{"formula": "YHfFe4", "sg": "F-43m", "xc": "WC", "net moment [μB/atom]": 0.98}
{"formula": "CeRu2Si2", "sg": "I4/mmm", "case": "under biaxial strain of -3% in the (100) plane, other dimensions fixed", "xc": "PBEsol", "net moment [μB/atom]": 0.00}
{"formula": "La4Ni3O8", "sg": "I4/mmm", "case": "biaxially strained by +1% in the (001) plane", "xc": "PBE", "net moment [μB/atom]": 0.11}
{"formula": "FePtNi2", "sg": "Pmmm", "case": "+1.6% biaxial strain in the (001) plane, other dimensions held", "xc": "WC", "net moment [μB/atom]": 1.10}
{"formula": "RuNbO4", "sg": "Cmmm", "case": "P = 15 GPa", "xc": "LAK", "net moment [μB/atom]": 0.17}
{"formula": "WVS3Se", "sg": "P3m1", "xc": "HSE06", "net moment [μB/atom]": 0.17}
{"formula": "ordered VS0.5Se1.5", "sg": "P3m1", "case": "in the unit cell of Nb2SSe3", "xc": "LDA", "net moment [μB/atom]": 0.23}
{"formula": "Mn2IrCu", "sg": "C2/m", "xc": "r2SCAN+rVV10", "net moment [μB/atom]": 0.00}